Calculated properties

formula	space group	case	method	remark	result	measured
GdCd3	P63/mmc	-	PBEsol	-	density of states N(E) averaged over approximately E<sub>F</sub> ± 0.4 eV 1.073 states/eV per atom; electron spin polarization in an energy window around E<sub>F</sub> -51.68 %; highest spin moment of any atom 7.098 μ_B	-
Ca<sub>5</sub>Ag intermetallic	P4/mmm	-	r2SCAN+SOC	doubtful: it includes the strain energy of another functional's geometry	formation energy per atom -0.09 eV per atom	-
ordered Cd<sub>0.6</sub>Hg<sub>0.4</sub>Se	Cm	-	r2SCAN	-	theoretical width of the largest electronic gap close to E<sub>F</sub> 0.319 eV; theoretical E<sub>gap</sub> (HOMO-LUMO) 0.319 eV	-
As<sub>2</sub>Ba<sub>3</sub>BiNa<sub>3</sub>	P-62m	(10-10) surface, 7.1 Å thick layer	HSE06	-	E<sub>vac</sub> − E<sub>CBM</sub> 1.85 eV	-
Sr<sub>3</sub>Mg<sub>2</sub>Zn<sub>7</sub> intermetallic	C2/m	-	PET-OMAD-S (machine-learned potential)	without LO-TO splitting	top zone-centre optical mode 244 cm-1	-
A15 Mo3Ge	Pm-3n	Ni substituting for Ge, 25% Ni	r2SCAN	-	density of states N(E) averaged over approximately E<sub>F</sub> ± 0.4 eV 0.558 states/eV per atom	-
titanium molybdenum silicide Ti<sub>4</sub>Mo<sub>2</sub>Si<sub>5</sub>	C2/c	substitutional As impurity at the Si site (As<sub>Si</sub>) (next to 4 Mo, 2 Si and 4 Ti), 1 in every 20 substituted	SOGGA11	-	density of states N(E) averaged over approximately E<sub>F</sub> ± 0.4 eV 0.527 states/eV per atom	-
zirconium copper aluminum germanide Zr<sub>3</sub>CuAl<sub>3</sub>Ge<sub>2</sub>	P-62m	neutral Al monovacancy (V<sub>Al</sub>), 27-site supercell	LDA	-	density of states N(E) averaged over approximately E<sub>F</sub> ± 0.4 eV 0.537 states/eV per atom	-
BCuSTe	I2<sub>1</sub>2<sub>1</sub>2<sub>1</sub>	-	SOGGA	-	average electron effective mass 0.41 m₀	-
Ga2Al2TeSe5	P1	-	r2SCAN	-	formation energy per atom -0.77 eV per atom	-
Au<sub>2</sub>AgIn<sub>2</sub> intermetallic	Pmmn	neutral In self-interstitial (In<sub>i</sub>), 30 atoms per supercell, pure elements as reference	r2SCAN	-	E<sub>f</sub> 0.74 eV	-
CrAl intermetallic	P4/nmm	(1 0 0) surface, 11.9 Å thick layer	r2SCAN	-	mean nearest-neighbor separation 2.439 angstrom; distance between the top and bottom atomic planes of the slab 10.79 angstrom; shortest interatomic distance 2.185 angstrom	-
Mn<sub>2</sub>Fe<sub>2</sub>Co intermetallic	I4/mmm	neutral Co-on-Fe antisite (Co<sub>Fe</sub>), 25-site supercell	r2SCAN	-	average nearest-neighbor outward relaxation at the defect site 0.005 angstrom; maximum host-atom displacement 0.116 angstrom	-
Ti2NbAl3	P-3m1	(11-20) surface, 9.0 Å film	BEEF-vdW	-	density of states N(E) averaged over approximately E<sub>F</sub> ± 0.2 eV 0.890 states/eV per atom	-
SrNi<sub>2</sub>Ga<sub>2</sub> intermetallic	-	slab model of the (001) surface, ca. 9 Å thick, in the ordered crystal's own setting, outermost Ni sites occupied by Rh	PBEsol	-	workfunction 3.65 eV	-
Ag<sub>3</sub>FSe<sub>3</sub>Te	R3m	-	PBEsol	-	average electron effective mass 0.32 m₀	-
W<sub>5</sub>RuPt<sub>4</sub> intermetallic	P4/mmm	(1 0 1) surface, 10.8 Å thick layer	r2SCAN+SOC	-	workfunction 4.94 eV	-
ZrGeO4	I41/a	Pd substituting for Ge, 1 in 4	PET-OMat-S (machine-learned potential)	-	substitutional energy 5.27 eV	-
MgRh<sub>2</sub>Pt intermetallic	P4/mmm	-	r2SCAN+SOC	-	density of states N(E) averaged over approximately E<sub>F</sub> ± 0.4 eV 0.788 states/eV per atom	-
alpha-cristobalite silica	P4<sub>1</sub>2<sub>1</sub>2	(0 0 1) surface, 8.8 Å thick layer	PBEsol	-	surface energy σ 2.06 J m-2	SiO2 (amorphous): mean surface energy 0.27 J/m² (surface enthalpy)
Ir5In2Sn5	I4mm	Zn substituting for In, 1 in 6	r2SCAN+rVV10	doubtful: the average over energy may be far from the value at the Fermi level itself, and can even change the other way	density of states N(E) averaged over approximately E<sub>F</sub> ± 0.4 eV 0.374 states/eV per atom	-
LiSeAsS	Cm	(010) surface, 13.2 Å film	PBEsol	-	E<sub>vac</sub> − E<sub>CBM</sub> 4.57 eV	-
Fe4ZnGa	C2/m	(110) surface, 14.0 Å film	BEEF-vdW	-	net magnetic moment μ 1.61 μ_B/atom	-
FO<sub>4</sub>VZr	C2/m	neutral Zr-on-vanadium antisite (Zr<sub>V</sub>), 28-site supercell	DD-RSH-CAM	-	theoretical E<sub>gap</sub> (HOMO-LUMO) 3.900 eV; net spin magnetisation per cell 1 μ_B; highest spin moment of any atom 0.497 μ_B	-
gamma-molybdenum monocarbide	-	substitutional Ni impurity at the Mo site (Ni<sub>Mo</sub>), 1 in every 18 substituted	LDA	doubtful: it includes the strain energy of another functional's geometry	substitutional energy 3.23 eV	-
ordered Mg<sub>0.5</sub>Zn<sub>0.5</sub>O	Pmc2<sub>1</sub>	(0 1 0) surface, 5.6 Å thick layer	PET-OMat-S+D3(BJ) (machine-learned potential)	-	surface energy σ 1.46 J m-2	-
CGe<sub>4</sub>Si<sub>11</sub>	Cm	neutral Si monovacancy (V<sub>Si</sub>) (site 7 of 11), 32 atoms per supercell, pure elements as reference	PET-OMat-S (machine-learned potential)	-	E<sub>f</sub> 2.58 eV	-
strontium rhodium cobalt silicide SrRhCoSi<sub>2</sub>	I-4m2	neutral Co monovacancy (V<sub>Co</sub>), 25-site supercell	r2SCAN	-	density of states N(E) averaged over approximately E<sub>F</sub> ± 0.4 eV 0.390 states/eV per atom	-
calcium aluminum phosphide Ca<sub>3</sub>Al<sub>2</sub>P<sub>4</sub>	C2/c	substitutional Pb impurity at the Al site (Pb<sub>Al</sub>), 1 in every 8 substituted	DSH	-	theoretical width of the largest electronic gap close to E<sub>F</sub> 0.789 eV; theoretical E<sub>gap</sub> (HOMO-LUMO) 0.705 eV; net spin magnetisation per cell 1 μ_B; highest spin moment of any atom 0.122 μ_B	-
VW3Cr4	P4/mmm	Ti substituting for V, 1 in 4	SOGGA11	-	density of states N(E) averaged over approximately E<sub>F</sub> ± 0.4 eV 0.614 states/eV per atom	-
MgYCu<sub>2</sub> intermetallic	Fm-3m	-	PET-OMat-S (machine-learned potential)	-	mean atomic volume 18.3 Å³/atom	-
Ga<sub>5</sub>InS<sub>4</sub>Se<sub>2</sub>	Cm	2D sheet, 2L	rVV10	-	harmonic mean of the directional hole effective masses 4.040 m₀	-